Computed values

crystal & space group & system & observed & functional & remark & result \\
\hline
triclinic Al7Cu & P-1, no. 2 & - & - & PBEsol & - & ρ(300 K) 5.5 μΩ-cm \\
tetragonal CuAu4Ni & P4/mmm, no. 123 & - & - & SevenNet-l3i5 (machine-learned potential) & - & volume 16.0 Å³/atom \\
orthorhombic barium disilicide & - & - & formation enthalpy = -36.6 kcal/mol (298 K) & r2SCAN+D3(BJ) & doubtful: it includes the strain energy of another functional's geometry & formation energy -0.46 eV per atom \\
orthorhombic ordered Ga0.8Al0.2As & Imm2, no. 44 & - & - & r²SCAN & - & volume 22.8 Å³/atom \\
orthorhombic CuCo3Ti4 & Pmmm, no. 47 & - & - & vdW-DF2 & - & calculated energy band gap 0.00 eV \\
hexagonal RuInAs & P-62m, no. 189 & - & - & PBEsol & doubtful: the cell is unstable against strain in DFT & second-order elastic constant C11 152.6 GPa; second-order elastic constant C12 135.5 GPa; second-order elastic constant C13 104.7 GPa; second-order elastic constant C33 196.9 GPa; second-order elastic constant C44 -147.6 GPa \\
TaVIr2O8 & Immm & - & - & HSE06 & - & volume 10.7 Å³/atom \\
B8 aluminum arsenide & - & ε_[0001] = -1%, uniaxial & - & AM05 & - & density of states N(E) averaged over approximately EF ± 0.2 eV 0.180 states/eV per atom; ⟨vF⟩ 7.182 10⁵ m/s; strain energy per atom 0.393 meV atom⁻¹; stress along the uniaxial loading direction (positive for tension) -0.946 GPa \\